α-cristobalite SiO2(101) surface with a single-silanol density of 4.9 nm⁻², reaction O-Sb(OEt)2* + H2S → O-Sb(OEt)(SH)* + EtOH (co-reactant's ligand exchange; following O-H* + Sb(OEt)3 → O-Sb(OEt)2* + EtOH; the grafted Sb is bonded to one O of the surface), surface cell area 1.63 nm² by r2SCAN+rVV10 (remark: not checked against measurements) => adsorption energy before reaction (negative if bound) -0.44 eV, reaction energy (from the separated reactants to the separated products) 0.03 eV, reaction energy (from the separated reactants to the adsorbed products, before desorption) -0.10 eV, desorption energy of the gaseous product 0.13 eV
(110)-oriented silicon in which every top surface atom carries one F atom, etch step Cl2(g) → Cl (on a further Si and its neighbour Si) + Cl (on the site's own Si), with the surface's Si-Si parted (the first reaction of Cl2 near the Si-Si chain bond of (*Si)(*SiF)2SiF), 1.25 nm² supercell by RPBE//r2SCAN+rVV10 (remark: not checked against measurements) => adsorption energy before reaction (negative if bound) 0.23 eV, reaction energy (from the separated reactants to the product) 0.14 eV
otherwise clean (11-20)-oriented InN surface, reaction NH3(g) + CH3* → NH2* + CH4(g) (exchange with a surface group; the molecule's H atom bonds to the surface group's C atom, and the rest of the molecule stays on the surface) at a surface In atom, H* on an N next to the site, 1.40 nm² cell by ωB97M-V//r2SCAN+rVV10 (remark: not checked against measurements) => adsorption energy before reaction (negative if bound) -1.61 eV, reaction energy (from the separated reactants to the separated products) 0.02 eV, reaction energy (from the separated reactants to the adsorbed products, before desorption) -0.20 eV, desorption energy of the gaseous product 0.22 eV
β-Si3N4(0001) with 6.0 NH2 and 6.0 NH per nm², reaction N-H* + Ti(OEt)4 → N-Ti(OEt)3* + EtOH (first ligand exchange), 1.50 nm² cell by HSE06-D3(BJ)//r2SCAN+rVV10 with a ωB97M-V cluster correction (remark: not checked against measurements) => adsorption energy before reaction (negative if bound) -1.16 eV, reaction energy (from the separated reactants to the separated products) -0.08 eV, reaction energy (from the separated reactants to the adsorbed products, before desorption) -0.66 eV, desorption energy of the gaseous product 0.58 eV
bare α-Al2O3(0001), reaction SiH2(NEt2)2 → SiH2(NEt2)* + NEt2* (dissociative adsorption), 1.37 nm² cell by rev-vdW-DF2//r2SCAN+rVV10 (remark: not checked against measurements) => adsorption energy before reaction (negative if bound) -3.15 eV, reaction energy (from the separated reactants to the product) -1.69 eV, reaction energy (from the separated reactants to the product, at the best site found) -1.84 eV
monoclinic HfO2(-111) with hydroxyl coverages of 2.3 OH/nm² (terminal) and 2.3 OH/nm² (bridging), reaction O-H* + FeCp2 → O-Fe(C5H5)* + CpH (first ligand exchange), surface cell area 1.31 nm² by RPBE//r2SCAN+rVV10 (remark: not checked against measurements) => adsorption energy before reaction (negative if bound) 0.32 eV, reaction energy (from the separated reactants to the separated products) 1.95 eV, reaction energy (from the separated reactants to the separated products, at the best site found) 1.70 eV
(111)-oriented germanium in which every top surface atom carries one H atom, etch step (*Ge)3GeH + NF2(g) → (*Ge)3Ge• + NHF2(g) (NF2• taking H), 1.25 nm² supercell by RPBE//r2SCAN+rVV10 (remark: not checked against measurements) => adsorption energy before reaction (negative if bound) 0.08 eV, reaction energy (from the separated reactants to the separated products) -0.23 eV, reaction energy (from the separated reactants to the adsorbed products, before desorption) -0.13 eV, desorption energy of the gaseous product -0.10 eV
wurtzite ZnO(10-10) with a hydroxylated surface: terminal OH 3.0 nm⁻², bridging OH 3.0 nm⁻², H2O 3.0 nm⁻², reaction O-H* + WF6 → O-WF5* + HF (first ligand exchange), surface cell area 1.34 nm² by HSE06-D3(BJ)//r2SCAN+rVV10 (remark: not checked against measurements; other bonds change too) => adsorption energy before reaction (negative if bound) -1.80 eV, reaction energy (from the separated reactants to the separated products) -0.83 eV, reaction energy (from the separated reactants to the adsorbed products, before desorption) -1.39 eV, desorption energy of the gaseous product 0.56 eV
HfF4 (-111) surface, ligand transfer F* + Hacac → acac* + HF, which hands acac to a top Hf atom (originally bonded to 6 F), surface unit cell of 1.78 nm² by RPBE//r2SCAN+rVV10 (remark: not checked against measurements) => adsorption energy before reaction (negative if bound) -0.13 eV, reaction energy (from the separated reactants to the separated products) -0.02 eV, reaction energy (from the separated reactants to the adsorbed products, before desorption) 0.01 eV, desorption energy of the gaseous product -0.03 eV
(000-1) face of 4H-SiC with a monolayer of H, one on each top C atom, etch step (*Si)3CH + O(g) → (*Si)3C• + OH(g) (O• taking H), surface unit cell of 0.98 nm² by RPBE//r2SCAN+rVV10 (remark: not checked against measurements; on the hexagonally stacked one of this polytype's two terraces; the gas has taken charge in one state, which semilocal DFT tends to put too low) => adsorption energy before reaction (negative if bound) -0.37 eV
bare In0.5Ga0.5As(110), etch step HF(g) → F (on 1 Ga) + H (on 1 As) (HF splitting its H-F bond, starting over Ga and As), 1.46 nm² cell by HSE06-D3(BJ)//r2SCAN+rVV10 (remark: not checked against measurements; the alloy is an ordered stand-in) => adsorption energy before reaction (negative if bound) -0.51 eV, reaction energy (from the separated reactants to the product) -0.59 eV, energy of the same dissociation (from the separated reactants to its lowest product found, which may be bonded otherwise than in the equation) -0.83 eV
bare Si0.5Ge0.5(100), with buckled dimers (p(2×2)), etch step CHF3(g) → CHF2 (on 1 Ge) + F (on 1 Si) (CHF3 breaking its C-F bond), 1.22 nm² cell by RPBE//r2SCAN+rVV10 (remark: not checked against measurements; one random arrangement of the alloy) => adsorption energy before reaction (negative if bound) 0.15 eV, reaction energy (from the separated reactants to the product) -1.52 eV
AlN(10-10) slab whose top Al atoms each carry one NH2 and whose top N atoms each carry one H, reaction N-AlMeCl* + H → N-AlMe* + HCl (ligand's removal by a hydrogen atom; following N-H* + AlMe2Cl → N-AlMeCl* + CH4; the grafted Al is bonded to one N and one NH2 of the surface), 0.93 nm² surface cell by rev-vdW-DF2//r2SCAN+rVV10 (remark: not checked against measurements) => adsorption energy before reaction (negative if bound) 0.03 eV, reaction energy (from the separated reactants to the separated products) 0.75 eV, reaction energy (from the separated reactants to the adsorbed products, before desorption) 0.86 eV
LiF (100) surface, ligand transfer F* + BFCl2 → Cl* + BF2Cl, which hands Cl to a top Li atom (originally bonded to 5 F), surface unit cell of 1.18 nm² by rev-vdW-DF2//r2SCAN+rVV10 (remark: not checked against measurements) => adsorption energy before reaction (negative if bound) -0.73 eV, reaction energy (from the separated reactants to the separated products) -0.22 eV, reaction energy (from the separated reactants to the adsorbed products, before desorption) -0.48 eV, desorption energy of the gaseous product 0.26 eV
In2O3(111) (bixbyite, hydroxylated, 3.4 bridging OH per nm²), reaction O-H* + SiH2Cl2 → O-SiH2Cl* + HCl (first ligand exchange), 1.78 nm² surface cell by RPBE//r2SCAN+rVV10 (remark: not checked against measurements; includes a rearrangement of the surface) => adsorption energy before reaction (negative if bound) -0.35 eV
fluorinated (-111)-oriented slab of monoclinic ZrO2 with 18.0 × 10¹⁴ fluorine atoms per cm², ligand transfer F* + Si(CH3)3(NMe2) → NMe2* + SiF(CH3)3, which hands NMe2 to a top Zr atom (originally bonded to 5 F and 3 O), surface unit cell of 1.33 nm² by rev-vdW-DF2//r2SCAN+rVV10 (remark: not checked against measurements; the starting site has a lower form; the surface is metastable, as it has a lower form) => adsorption energy before reaction (negative if bound) -0.51 eV, reaction energy (from the separated reactants to the separated products) -0.02 eV, reaction energy (from the separated reactants to the adsorbed products, before desorption) -0.33 eV, desorption energy of the gaseous product 0.31 eV, reaction energy (from the separated reactants to the separated products, in the surface's lowest form found) -0.15 eV
clean GaN(11-20) surface, reaction AsH3(g) → AsH2* + H* (dissociative adsorption; AsH2 goes to the Ga atom and H to the N atom) at two bonded surface atoms (bare Ga and bare N), 1.14 nm² surface cell by r2SCAN+rVV10 (remark: not checked against measurements) => adsorption energy before reaction (negative if bound) -0.87 eV, reaction energy (from the separated reactants to the product) -1.81 eV
α-AlF3(01-12) with one added AlF3 unit, ligand transfer F* + SnCl4 → Cl* + SnFCl3, which hands Cl to the added Al atom (originally bonded to 5 F), 1.92 nm² cell by RPBE//r2SCAN+rVV10 (remark: not checked against measurements) => adsorption energy before reaction (negative if bound) 0.16 eV, reaction energy (from the separated reactants to the separated products) 0.60 eV, reaction energy (from the separated reactants to the adsorbed products, before desorption) 0.04 eV, desorption energy of the gaseous product 0.57 eV
clean GaSb(110) surface, reaction Te(C2H5)2(g) → TeC2H5* + C2H5* (dissociative adsorption; TeC2H5 goes to the Sb atom and C2H5 to the Ga atom) at two bonded surface atoms (bare Ga and bare Sb), surface cell area 1.58 nm² by HSE06-D3(BJ)//r2SCAN+rVV10 (remark: not checked against measurements) => adsorption energy before reaction (negative if bound) -1.64 eV, reaction energy (from the separated reactants to the product) -0.96 eV, reaction energy (from the separated reactants to the product, at the best site found) -1.83 eV
zinc-blende ZnS(110), with one H2S for each top Zn, a third of them split into SH and H, reaction S-H* + InMe3 → S-InMe2* + CH4 (first ligand exchange), 1.22 nm² cell by r2SCAN+rVV10 (remark: not checked against measurements) => adsorption energy before reaction (negative if bound) -0.90 eV, reaction energy (from the separated reactants to the separated products) -2.67 eV, reaction energy (from the separated reactants to the adsorbed products, before desorption) -2.86 eV, desorption energy of the gaseous product 0.19 eV
hydroxylated anatase TiO2(001), with 4.7 terminal OH per nm², reaction O-H* + TiF4 → O-TiF3* + HF (first ligand exchange), 1.28 nm² cell by ωB97M-V//r2SCAN+rVV10 (remark: not checked against measurements) => adsorption energy before reaction (negative if bound) -1.07 eV, reaction energy (from the separated reactants to the separated products) -0.30 eV, reaction energy (from the separated reactants to the separated products, at the best site found) -0.33 eV, reaction energy (from the separated reactants to the adsorbed products, before desorption) -0.63 eV, desorption energy of the gaseous product 0.33 eV
amorphous Si2N2O with 1.7 NH2, 3.4 OH and 3.4 NH per nm², etch step (*NH)(*O)SiF2 + HF(g) → (*NH)SiF3 + *OH (HF breaking the Si-O back bond, with a neighbouring group of the surface as the proton's relay; once the site has reacted with 1 HF), at the Si that starts bonded to F at 1.58, F at 1.60, O at 1.62 and N at 1.68 Å, whose 1.62 Å bond breaks, 1.18 nm² cell by HSE06-D3(BJ)//r2SCAN+rVV10 (remark: not checked against measurements; one patch of a glass that a learned potential made; one site of one small amorphous model; the surface is metastable, as it has a lower form) => adsorption energy before reaction (negative if bound) -0.96 eV, reaction energy (from the separated reactants to the product, at the best site found) -0.67 eV